First-principles data

When CoIr in P4/mmm is calculated with GGA-PBEsol (remark: doubtful: the cell and its end members may not have kept one structure), the enthalpy of mixing ΔH<sub>mix</sub> with respect to pure Fm-3m iridium and Fm-3m cobalt is 18.53 meV atom⁻¹.